First-principles data

We ran PBEsol on ordered W₀.₆Mo₀.₄N in Cm (biaxially strained by -1% in the (100) plane) and found that its density of states within about 0.2 eV of the Fermi energy is 0.506 states/eV per atom, its strain energy is 4.005 meV/atom and its ⟨σ_∥⟩ (tension positive) is -6.534 GPa.
When CsCl-type NbRu is calculated with r2SCAN+SOC, the density of states within about 0.2 eV of the Fermi energy is 1.475 states/eV per atom and the average Fermi velocity is 3.234 10⁵ m/s.
We ran r2SCAN on IrPd3Si4 in Pm (+3% uniaxial strain along [001]) and found that its density of states within about 0.2 eV of the Fermi energy is 0.235 states/eV per atom.
When Mg₂Zn in P-62m is calculated with BLYP, the density of states within about 0.2 eV of the Fermi energy is 0.375 states/eV per atom.
When TiCr₃Al₂C₂ in P3m1 is calculated with PBEsol, the density of states within about 0.2 eV of the Fermi energy is 0.591 states/eV per atom.
When a two-dimensional (2D) nanosheet of MoReS₄ is calculated with LDA+SOC (remark: doubtful: the average over energy may be far from the value at the Fermi level itself, and can even change the other way), the density of states within about 0.2 eV of the Fermi energy is 0.536 states/eV per atom.
When PbSiCSn in P3m1 is calculated with LDA (remark: doubtful: the average over energy may be far from the value at the Fermi level itself, and can even change the other way), the density of states within about 0.2 eV of the Fermi energy is 0.299 states/eV per atom.
When ordered Ta₀.₂₅Nb₀.₇₅N in R-3m is calculated with r2SCAN+SOC, the density of states within about 0.2 eV of the Fermi energy is 0.438 states/eV per atom.